## HF2⁻-induced rupture of the Si–Si bond in the model silicon cluster SiH3-SiH3 in water, 6 additional explicit water molecules, 1 M etchant, direct pathway without adduct formation
ωB97M-V/C-PCM//B3LYP-D4 results
remark: this method missed its lab check
Gibbs energy of the reactant complex relative to the separated reactants (25 °C): 35.7 kJ/mol
Gibbs energy of the transition state relative to the separated reactants (Si-F forms, Si-Si breaks and 2 H transfers, 25 °C): 106.6 kJ/mol
Gibbs energy of the product complex relative to the separated reactants (25 °C): -71.8 kJ/mol

## the aqueous cleavage of the Si-Si bond of SiH2(SiH3)-SiH3 (a cluster model of silicon) by water, 4 further explicit waters, in pure water, direct path with no adduct
PBE0-D3(BJ)/SMD//B3LYP-D4 results
remark: this method missed its lab check
Gibbs energy of the reactant complex relative to the separated reactants (25 °C): 26.2 kJ/mol
Gibbs energy of the transition state relative to the separated reactants (Si-O forms, Si-Si breaks and 4 H transfers, 25 °C): 122.8 kJ/mol
Gibbs energy of the product complex relative to the separated reactants (25 °C): -23.5 kJ/mol

## acid hydrolysis of the Ga–O bond in the Ga2O3 cluster model Ga(OH)F(H2O)-OGa(OH)2(H2O) by aqueous H3O⁺, 3 extra explicit H2O, [etchant] = 1 M, hydrolysis pathway
ωB97M-V/C-PCM//B3LYP-D4 results
remark: this method missed its lab check; includes the metal's uptake of water; the metal may hold too few waters; forms with a further bridge, which can be much lower, were left out
Gibbs energy of the reactant complex relative to the separated reactants (25 °C): -50.0 kJ/mol
Gibbs energy of the transition state relative to the separated reactants (Ga-O breaks, 25 °C): 16.3 kJ/mol
Gibbs energy of the product complex relative to the separated reactants (25 °C): -37.1 kJ/mol

## NH3-facilitated water attack on cluster-modeled SiGe (Ge(OH)3-SiH3) with Ge-Si bond rupture in an aqueous medium, microsolvated by 3 extra waters, 1 mol/L etchant, associative route
PBE0-D3(BJ)/SMD//B3LYP-D4 results
remark: this method missed its lab check
Gibbs energy of the reactant complex relative to the separated reactants (25 °C): 15.3 kJ/mol
Gibbs energy of the first transition state relative to the separated reactants (Ge-O forms and H transfer, 25 °C): 38.9 kJ/mol
Gibbs energy of the first intermediate relative to the separated reactants (adduct, 25 °C): 39.1 kJ/mol
Gibbs energy of the second transition state relative to the separated reactants (Ge-Si breaks, 25 °C): 114.8 kJ/mol
Gibbs energy of the second intermediate relative to the separated reactants (with the bond broken and a new group on the center, 25 °C): 105.5 kJ/mol
Gibbs energy of the third transition state relative to the separated reactants (H transfer, 25 °C): 107.8 kJ/mol

## the aqueous cleavage of the Si-O bond of Si(OH)2F-OSi(OH)3 (a cluster model of SiO2) by HF, 1 further explicit water, etchant at 1 mol/L, associative path
DLPNO-CCSD(T)/CBS//B3LYP-D4 plus ωB97M-V/SMD solvation results
remark: this method missed its lab check
Gibbs energy of the reactant complex relative to the separated reactants (25 °C): 21.8 kJ/mol
Gibbs energy of the first transition state relative to the separated reactants (Si-F forms and H transfer, 25 °C): 56.2 kJ/mol
Gibbs energy of the first intermediate relative to the separated reactants (adduct, 25 °C): 42.9 kJ/mol
Gibbs energy of the second intermediate relative to the separated reactants (adduct, 25 °C): 22.6 kJ/mol
Gibbs energy of the third transition state relative to the separated reactants (2 H transfers, 25 °C): 63.0 kJ/mol
Gibbs energy of the third intermediate relative to the separated reactants (adduct, 25 °C): 38.8 kJ/mol

## the aqueous cleavage of the Si-B bond of SiF3-BH3⁻ (a cluster model of boron-doped silicon) by HF2⁻, 3 further explicit waters, etchant at 1 mol/L, associative path
LC-ωPBE-D3(BJ)/SMD//B3LYP-D4 results
remark: this method missed its lab check; continuum solvation is poor at so high a charge
Gibbs energy of the reactant complex relative to the separated reactants (25 °C): 39.4 kJ/mol
Gibbs energy of the first transition state relative to the separated reactants (Si-F forms and H transfer, 25 °C): 75.4 kJ/mol
Gibbs energy of the first intermediate relative to the separated reactants (adduct, 25 °C): 70.3 kJ/mol
Gibbs energy of the second transition state relative to the separated reactants (H transfer, 25 °C): 109.3 kJ/mol
Gibbs energy of the second intermediate relative to the separated reactants (adduct, 25 °C): 13.0 kJ/mol
Gibbs energy of the third transition state relative to the separated reactants (Si-B breaks, 25 °C): 51.2 kJ/mol

## aqueous cleavage of the Si-O bond of Si(OH)3-OB(OH)3⁻ (a cluster model of borosilicate glass) by H3PO4 with H3O⁺, associative reaction path, 1 M etchant as a preformed complex, 3 added explicit waters
PBE0-D3(BJ)/SMD//B3LYP-D4 results
remark: this method missed its lab check
Gibbs energy of the reactant complex relative to the separated reactants (25 °C): -46.6 kJ/mol
Gibbs energy of the first transition state relative to the separated reactants (Si-O forms, 25 °C): 15.1 kJ/mol
Gibbs energy of the first intermediate relative to the separated reactants (adduct, 25 °C): 5.5 kJ/mol
Gibbs energy of the second transition state relative to the separated reactants (H transfer, 25 °C): 11.1 kJ/mol
Gibbs energy of the second intermediate relative to the separated reactants (adduct, 25 °C): 9.5 kJ/mol
Gibbs energy of the third transition state relative to the separated reactants (Si-O breaks, 25 °C): 11.9 kJ/mol

## F⁻-induced Sn–O bond scission in the SnO2 model cluster Sn(OH)F2-OSn(OH)3 in water, extra explicit waters: 3, etchant: 1 M, path: new group binds to the metal first
ωB97M-V/SMD//B3LYP-D4 results
remark: this method missed its lab check; includes the metal's uptake of water; the metal may hold too few waters; forms with a further bridge, which can be much lower, were left out
Gibbs energy of the reactant complex relative to the separated reactants (25 °C): -129.4 kJ/mol
Gibbs energy of the intermediate relative to the separated reactants (with the bond whole and a new group other than water on the metal, 25 °C): -177.7 kJ/mol
Gibbs energy of the second transition state relative to the separated reactants (Sn-O breaks, 25 °C): -109.2 kJ/mol
Gibbs energy of the product complex relative to the separated reactants (25 °C): -134.4 kJ/mol

## the aqueous cleavage of the Si-N bond of Si(NH2)2(OH)-NHSiH3 (a cluster model of silicon nitride) by acid hydrolysis with H3O⁺, 4 further explicit waters, etchant at 1 mol/L, associative path
r2SCAN-D4/SMD//B3LYP-D4 results
remark: this method missed its lab check
Gibbs energy of the reactant complex relative to the separated reactants (25 °C): -24.3 kJ/mol
Gibbs energy of the first transition state relative to the separated reactants (Si-O forms, 25 °C): -3.0 kJ/mol
Gibbs energy of the first intermediate relative to the separated reactants (adduct, 25 °C): -24.7 kJ/mol
Gibbs energy of the second intermediate relative to the separated reactants (adduct, 25 °C): -20.7 kJ/mol
Gibbs energy of the third intermediate relative to the separated reactants (adduct, 25 °C): -73.6 kJ/mol
Gibbs energy of the fourth transition state relative to the separated reactants (Si-O forms, 25 °C): -19.9 kJ/mol

## aqueous oxidation of the Ge-H bond of GeH3-H by peracetic acid with HF, microsolvated by 3 additional waters, 1 M etchant with its components preassociated, oxidation in a single step
ωB97M-V/SMD//B3LYP-D4 results
remark: this method missed its lab check
Gibbs energy of the reactant complex relative to the separated reactants (25 °C): 22.6 kJ/mol
Gibbs energy of the product complex relative to the separated reactants (25 °C): -360.8 kJ/mol

## Si–N bond cleavage in Si(NHSiH3)(NH2)2-NH2 (a silicon nitride cluster model) by OH⁻ with N(CH3)4⁺ in aqueous solution, associative reaction path, 1 M etchant as a preformed complex, 3 added explicit waters
ωB97M-V/C-PCM//B3LYP-D4 results
remark: this method missed its lab check
Gibbs energy of the reactant complex relative to the separated reactants (25 °C): 29.1 kJ/mol
Gibbs energy of the first transition state relative to the separated reactants (Si-O forms, 25 °C): 76.9 kJ/mol
Gibbs energy of the first intermediate relative to the separated reactants (adduct, 25 °C): 30.4 kJ/mol
Gibbs energy of the second intermediate relative to the separated reactants (adduct, 25 °C): 14.6 kJ/mol
Gibbs energy of the third intermediate relative to the separated reactants (adduct, 25 °C): 17.8 kJ/mol
Gibbs energy of the product complex relative to the separated reactants (25 °C): -41.6 kJ/mol

## Ge-Ge bond cleavage in Ge(GeH3)(OH)2-GeH3 (a cluster model of germanium) by HF2⁻ in aqueous solution, 2 additional explicit water molecules, 1 M etchant, direct pathway without adduct formation
PBE0-D3(BJ)/SMD//B3LYP-D4 results
remark: this method missed its lab check
Gibbs energy of the reactant complex relative to the separated reactants (25 °C): 15.6 kJ/mol
Gibbs energy of the first transition state relative to the separated reactants (Ge-F forms and Ge-Ge breaks, 25 °C): 117.4 kJ/mol
Gibbs energy of the intermediate relative to the separated reactants (with the bond broken and a new group on the center, 25 °C): 106.2 kJ/mol
Gibbs energy of the second transition state relative to the separated reactants (3 H transfers, 25 °C): 119.5 kJ/mol
Gibbs energy of the product complex relative to the separated reactants (25 °C): 13.4 kJ/mol